- Ti₂GaN (R3m, #160), (112̄0) face, slab thickness = 5.9 Å: HSE06 density of states within about 0.2 eV of the Fermi level 0.465 states/eV per atom
- Ru₂Ir₃Zn (P4/mmm, #123), (110) face, slab thickness = 11.5 Å: vdW-DF calculated band gap 0.00 eV
- Co2PtNi (I4/mmm): r²SCAN+rVV10 density of states within about 0.2 eV of the Fermi level 0.711 states/eV per atom, mean Fermi velocity 4.412 10⁵ m/s, spin polarisation near the Fermi level -61.16 %, largest spin moment on one atom 2.075 μB
- MgZrSn (P4/nmm): MACE-MPA-0 (machine-learned potential) volume 22.3 Å³ per atom
- Ti₄As₃ (I4̄3d, #220), neutral Ti self-interstitial (Tiᵢ), supercell size: 28 atoms, chemical potential limit: As-rich: PBEsol defect formation energy 4.97 eV
- MnPd₁₄Ag (P4/mmm, #123), neutral O interstitial (Oᵢ), 32-atom supercell, referenced to the pure elements: r2SCAN defect formation energy 0.71 eV
- La4As2TeS (Imma), (110) surface, 15.3 Å film: HISS work function 2.67 eV
- Pt₂PdAl (P4/mbm, #127), Pt-site Co (Co_Pt), substituted fraction x = 1/16: PET-OMat-S (machine-learned potential) substitution energy 0.79 eV
- B₄PAsSb₂ (I4̄2m, #121), Sb-site Si (Si_Sb), substituted fraction x = 1/8: r2SCAN calculated widest gap near the Fermi level 0.861 eV, calculated gap between filled and empty levels 0.000 eV
- HfNbTi₂O₈ (Pmm2, #25), O-site P (P_O) (site 8 of 8), substituted fraction x = 1/16: BEEF-vdW density of states within about 0.4 eV of the Fermi level 0.286 states/eV per atom
- Ta₂Nb₂Ru (I4/mmm, #139), (110) face, slab thickness = 6.8 Å: vdW-DF3-opt1 work function 4.66 eV
- ScSi₂TaO₈ (I4̄, #82), neutral antisite Ta on the Si sublattice (Ta_Si) (site 1 of 2), cell size N_atoms = 24: r2SCAN net spin moment of the cell 1 μB, largest spin moment on one atom 0.262 μB
- SrFe2P4 (I4/mmm), Cu substituting for Fe, 1 in 8: r2SCAN lattice constant a 6.622 Å, lattice constant c 5.340 Å, mean distance from the doped site to its 4 nearest neighbours 2.281 Å, change in volume per atom 0.969 %
- YbPt₂B (P6₂22, #180): PBEsol energy of formation -0.87 eV per atom
- L12 TiAl3 (Pm-3m), Nb substituting for Al, 1 in 24: PBEsol substitution energy 0.02 eV
- MnCr2S4 (P-1), neutral Mn interstitial, 28-atom cell, from the pure elements: MACE-MPA-0 (machine-learned potential) (remark: doubtful) defect formation energy 0.18 eV